Relaxed structures from a DFT study of the step O-SiMe3* + SiH(NMe2)3 → O-SiH(NMe2)2* + SiMe3(NMe2) (earlier: SiMe3(NMe2) binds at O-H and loses NMe2 as HNMe2) on α-cristobalite SiO2(101) with 4.9 single silanols per nm²

They can include metastable forms, forms that only their symmetry keeps from distorting, and reference structures, such as a clean host or a free molecule. Many lattices were held, and may come from another functional. Learned potentials proposed many of the starting structures, and made any amorphous part.

A slab (4 C, 28 H, 2 N, 64 O and 33 Si atoms), relaxed in r2SCAN+rVV10 with the first 40 atoms held:
131
Lattice="12.8567 0 0 -2.0524 12.6918 0 0 0 22" pbc="T T F"
H 7.08 2.814 4.75
H 3.353 5.987 4.75
H -0.375 9.16 4.75
H 8.755 12.333 4.75
H 1.73 0.184 5.224
H 10.859 3.357 5.224
H 7.132 6.53 5.224
H 3.405 9.703 5.224
O 5.86 1.102 6.082
Si 6.589 2.542 6.105
O 2.133 4.275 6.082
Si 2.862 5.715 6.105
O 11.262 7.448 6.082
Si -0.866 8.888 6.105
O 7.535 10.621 6.082
Si 8.264 12.061 6.105
O 9.266 0.518 6.524
O 5.539 3.691 6.524
O 1.812 6.864 6.524
O 10.942 10.037 6.524
Si 2.254 0.294 6.593
O 0 2.816 6.648
Si 11.383 3.467 6.593
O 9.129 5.989 6.648
Si 7.656 6.64 6.593
O 5.402 9.162 6.648
Si 3.929 9.813 6.593
O 1.675 12.335 6.648
O 2.383 1.84 7.04
O 11.512 5.013 7.04
O 7.785 8.186 7.04
O 4.058 11.358 7.04
Si 5.232 0.017 7.095
Si 1.505 3.19 7.095
Si 10.634 6.363 7.095
Si 6.907 9.536 7.095
O 7.806 2.577 7.164
O 4.078 5.75 7.164
O 0.351 8.923 7.164
O 9.48 12.096 7.164
Si 9.109 1.721 7.604
O 10.409 2.679 7.616
Si 5.377 4.891 7.61
O 6.681 5.846 7.617
Si 1.65 8.065 7.604
O 2.955 9.019 7.617
Si 10.775 11.238 7.598
O -0.773 12.187 7.619
O 5.24 0.647 8.59
O 1.525 3.855 8.557
O 10.673 7.006 8.573
O 6.952 10.164 8.576
O 8.947 1.152 9.107
O 5.18 4.331 9.117
O 1.451 7.498 9.107
O 10.517 10.661 9.084
O 0.151 2.126 9.975
Si 0.888 3.572 10.004
O 9.215 5.319 9.959
Si 9.998 6.737 10.006
O 5.499 8.477 9.98
Si 6.28 9.9 10.012
O 1.778 11.645 9.985
Si 4.614 0.376 10.057
O 8.971 7.935 10.344
O 5.262 11.106 10.332
O -0.17 4.743 10.358
O 3.591 1.558 10.464
Si 9.428 1.36 10.643
Si 1.922 7.684 10.646
Si 11.041 10.834 10.602
Si 5.658 4.512 10.658
O -0.347 10.178 10.729
O 10.909 0.771 10.901
O 7.143 3.919 10.874
O 3.402 7.088 10.877
O 9.524 2.925 11.036
O -1.656 12.389 11.012
Si 12.468 1.108 11.126
O 2.074 3.637 11.089
Si 8.687 4.301 11.113
O 5.766 6.075 11.067
O 11.151 6.746 11.143
Si 4.947 7.464 11.126
O 2.023 9.241 11.068
O 7.433 9.916 11.148
Si 1.171 10.612 11.072
O 5.791 0.358 11.169
Si -0.389 5.874 11.497
Si 8.751 9.048 11.502
Si 5.085 12.215 11.506
O 8.377 0.561 11.572
Si 3.337 2.732 11.563
O 4.641 3.7 11.618
O 0.884 6.87 11.587
O 10.023 10.047 11.588
O 1.281 11.343 12.505
O -0.118 1.801 12.578
O 8.908 5.025 12.563
O 5.139 8.196 12.578
H 0.822 1.882 12.827
H 9.811 4.973 12.908
O -0.732 5.16 12.923
H 6.04 8.18 12.929
O 8.427 8.306 12.916
H 4.927 10.502 12.919
O 4.953 11.467 12.94
O 2.851 2.165 12.988
H 8.698 7.382 12.99
H -0.385 4.269 13.057
H 3.117 1.338 13.51
H -0.951 11.671 13.825
Si 0.495 11.395 13.938
H 2.654 9.624 14.022
H 3.166 12.36 14.12
H 1.736 8.128 14.238
N 3.233 0.137 14.669
C 1.916 9.128 14.656
N 0.682 9.894 14.706
C 4.671 0.107 14.955
H 5.04 1.128 15.106
H -0.58 8.259 15.11
H -1.286 9.851 15.436
C -0.364 9.267 15.49
H 1.41 0.72 15.554
H 2.353 9.003 15.656
C 2.477 0.708 15.786
H 2.841 12.22 15.863
H 2.8 1.741 15.955
H -0.079 9.172 16.547
H 2.628 0.146 16.718

A slab (4 C, 28 H, 2 N, 64 O and 33 Si atoms), relaxed in rev-vdW-DF2 with the first 40 atoms held:
131
Lattice="12.8567 0 0 -2.0524 12.6918 0 0 0 22" pbc="T T F"
H 7.08 2.814 4.75
H 3.353 5.987 4.75
H -0.375 9.16 4.75
H 8.755 12.333 4.75
H 1.73 0.184 5.224
H 10.859 3.357 5.224
H 7.132 6.53 5.224
H 3.405 9.703 5.224
O 5.86 1.102 6.082
Si 6.589 2.542 6.105
O 2.133 4.275 6.082
Si 2.862 5.715 6.105
O 11.262 7.448 6.082
Si -0.866 8.888 6.105
O 7.535 10.621 6.082
Si 8.264 12.061 6.105
O 9.266 0.518 6.524
O 5.539 3.691 6.524
O 1.812 6.864 6.524
O 10.942 10.037 6.524
Si 2.254 0.294 6.593
O 0 2.816 6.648
Si 11.383 3.467 6.593
O 9.129 5.989 6.648
Si 7.656 6.64 6.593
O 5.402 9.162 6.648
Si 3.929 9.813 6.593
O 1.675 12.335 6.648
O 2.383 1.84 7.04
O 11.512 5.013 7.04
O 7.785 8.186 7.04
O 4.058 11.358 7.04
Si 5.232 0.017 7.095
Si 1.505 3.19 7.095
Si 10.634 6.363 7.095
Si 6.907 9.536 7.095
O 7.806 2.577 7.164
O 4.078 5.75 7.164
O 0.351 8.923 7.164
O 9.48 12.096 7.164
Si 9.111 1.716 7.626
O 10.419 2.68 7.648
Si 5.378 4.886 7.632
O 6.691 5.846 7.649
Si 1.651 8.06 7.627
O 2.964 9.02 7.649
Si 10.776 11.233 7.621
O -0.763 12.187 7.651
O 5.241 0.656 8.602
O 1.528 3.866 8.568
O 10.675 7.016 8.584
O 6.955 10.175 8.587
O 8.934 1.136 9.137
O 5.167 4.315 9.147
O 1.438 7.481 9.138
O 10.502 10.649 9.115
O 0.15 2.114 9.993
Si 0.877 3.578 10.021
O 9.212 5.308 9.979
Si 9.987 6.744 10.024
O 5.496 8.467 9.999
Si 6.269 9.908 10.028
O 1.773 11.633 10.003
Si 4.601 0.381 10.076
O 5.228 11.115 10.34
O -0.205 4.748 10.366
O 8.937 7.942 10.354
O 3.555 1.564 10.475
Si 11.047 10.813 10.642
Si 9.434 1.34 10.681
Si 5.665 4.49 10.698
Si 1.929 7.663 10.685
O -0.34 10.125 10.759
O 10.917 0.717 10.932
O 7.153 3.865 10.905
O 3.412 7.037 10.909
O 9.57 2.914 11.081
O 2.061 3.67 11.127
O 5.81 6.062 11.113
O 2.063 9.228 11.116
Si 1.179 10.595 11.112
O -1.615 12.374 11.063
O 5.772 0.384 11.214
Si 12.48 1.094 11.167
Si 8.699 4.285 11.153
O 11.138 6.778 11.181
Si 4.96 7.448 11.166
O 7.419 9.949 11.185
Si -0.41 5.871 11.534
Si 8.728 9.046 11.54
Si 5.065 12.211 11.545
O 8.375 0.554 11.632
Si 3.315 2.731 11.603
O 0.884 6.857 11.65
O 4.642 3.688 11.681
O 10.023 10.034 11.651
O -0.116 1.808 12.625
O 8.909 5.025 12.612
O 5.147 8.194 12.627
O 1.28 11.342 12.551
H 0.838 1.892 12.874
H 4.92 10.463 12.946
O 2.798 2.149 13.027
H 9.824 4.969 12.961
O -0.783 5.135 12.96
H 8.65 7.348 13.02
H 6.06 8.166 12.982
O 8.372 8.283 12.953
O 4.916 11.44 12.98
H -0.446 4.226 13.079
H 3.089 1.324 13.571
H -0.97 11.651 13.894
Si 0.488 11.379 13.998
H 2.675 9.615 14.096
H 3.178 12.373 14.179
H 1.756 8.101 14.291
N 3.231 0.137 14.733
C 1.927 9.106 14.723
N 0.683 9.866 14.766
C 4.675 0.116 15.021
H -0.583 8.205 15.106
H 5.038 1.147 15.181
H -1.313 9.799 15.446
C -0.382 9.216 15.513
H 1.391 0.693 15.63
H 2.358 8.973 15.735
C 2.468 0.689 15.861
H 2.848 12.221 15.934
H 2.782 1.731 16.046
H -0.122 9.102 16.584
H 2.627 0.112 16.794

A slab (4 C, 28 H, 2 N, 64 O and 33 Si atoms), relaxed in PBEsol with the first 40 atoms held:
131
Lattice="12.8567 0 0 -2.0524 12.6918 0 0 0 22" pbc="T T F"
H 7.08 2.814 4.75
H 3.353 5.987 4.75
H -0.375 9.16 4.75
H 8.755 12.333 4.75
H 1.73 0.184 5.224
H 10.859 3.357 5.224
H 7.132 6.53 5.224
H 3.405 9.703 5.224
O 5.86 1.102 6.082
Si 6.589 2.542 6.105
O 2.133 4.275 6.082
Si 2.862 5.715 6.105
O 11.262 7.448 6.082
Si -0.866 8.888 6.105
O 7.535 10.621 6.082
Si 8.264 12.061 6.105
O 9.266 0.518 6.524
O 5.539 3.691 6.524
O 1.812 6.864 6.524
O 10.942 10.037 6.524
Si 2.254 0.294 6.593
O 0 2.816 6.648
Si 11.383 3.467 6.593
O 9.129 5.989 6.648
Si 7.656 6.64 6.593
O 5.402 9.162 6.648
Si 3.929 9.813 6.593
O 1.675 12.335 6.648
O 2.383 1.84 7.04
O 11.512 5.013 7.04
O 7.785 8.186 7.04
O 4.058 11.358 7.04
Si 5.232 0.017 7.095
Si 1.505 3.19 7.095
Si 10.634 6.363 7.095
Si 6.907 9.536 7.095
O 7.806 2.577 7.164
O 4.078 5.75 7.164
O 0.351 8.923 7.164
O 9.48 12.096 7.164
Si 9.113 1.72 7.621
O 10.417 2.681 7.635
Si 5.379 4.889 7.628
O 6.688 5.847 7.636
Si 1.653 8.063 7.623
O 2.961 9.021 7.637
Si 10.777 11.237 7.617
O -0.764 12.187 7.638
O 5.221 0.621 8.612
O 1.529 3.867 8.56
O 10.675 7.008 8.581
O 6.951 10.166 8.586
O 8.953 1.17 9.143
O 1.456 7.507 9.142
O 10.517 10.684 9.123
O 5.185 4.34 9.151
O 0.149 2.123 9.981
Si 0.871 3.585 10.006
O 9.171 5.338 9.972
Si 9.976 6.752 10.014
O 5.438 8.508 9.991
Si 6.25 9.921 10.02
Si 4.596 0.396 10.098
O 1.733 11.671 10.103
O -0.214 4.753 10.329
O 8.951 7.969 10.327
O 5.245 11.155 10.32
O 3.587 1.612 10.47
Si 9.418 1.394 10.693
Si 5.637 4.544 10.709
Si 1.895 7.689 10.702
Si 11.007 10.856 10.665
O -0.384 10.183 10.834
O 10.903 0.813 10.988
O 7.121 3.943 10.975
O 3.381 7.103 10.977
O 9.512 2.963 11.099
O 2.051 3.695 11.103
O 5.762 6.116 11.108
O -1.677 12.409 11.106
O 5.779 0.4 11.216
Si 12.473 1.155 11.189
Si 8.672 4.346 11.174
O 11.121 6.767 11.171
Si 4.932 7.507 11.182
O 1.99 9.246 11.151
O 7.391 9.935 11.18
Si 1.135 10.623 11.192
Si -0.429 5.855 11.508
Si 8.708 9.047 11.522
Si 5.073 12.232 11.534
O 8.368 0.585 11.628
Si 3.302 2.767 11.594
O 0.852 6.851 11.633
O 9.973 10.064 11.646
O 4.609 3.744 11.683
O -0.066 1.907 12.613
O 8.941 5.108 12.61
O 5.189 8.259 12.625
O 1.259 11.304 12.659
H 0.908 1.983 12.823
O -0.808 5.087 12.91
H 9.881 5.063 12.9
H 8.61 7.307 12.941
H 6.127 8.228 12.92
O 8.35 8.253 12.913
H 4.957 10.47 12.909
O 2.763 2.171 12.996
H -0.503 4.157 12.977
O 4.925 11.448 12.958
H 3.082 1.359 13.603
H -0.951 11.793 14.009
Si 0.506 11.496 14.104
H 3.214 12.467 14.103
H 2.679 9.767 14.437
N 3.295 0.302 14.7
H 1.75 8.287 14.793
C 4.741 0.263 14.94
H 5.13 1.293 15.04
C 1.921 9.335 15.111
N 0.689 10.097 15.057
H -0.593 8.501 15.577
H 1.499 0.886 15.66
H -1.309 10.132 15.717
C 2.587 0.881 15.844
C -0.382 9.552 15.861
H 2.929 12.408 15.874
H 2.913 1.926 15.992
H 2.343 9.313 16.136
H 2.786 0.321 16.78
H -0.134 9.564 16.942
